{"formula": "H interstitial near where Al2O3 meets the (0001) face of GaN", "case": "2.0 Å into the amorphous Al2O3 from interface 2, the N face, (000-1), of GaN against Al2O3, bonded to 1 O at charge +1, bonded to 2 Al at charge -1", "xc": "HSE", "remark": "one site in one model; its depth differs with its charge; this method missed its lab check", "Et − Ev (+1/-1), GaN [eV]": 2.60, "E_CBM(GaN) − ε(+1/-1) [eV]": 0.61, "+1/-1 trap level above the valence band edge of amorphous Al2O3 [eV]": 3.83, "trap depth below the conduction band of amorphous Al2O3, +1/-1 transition [eV]": 1.61}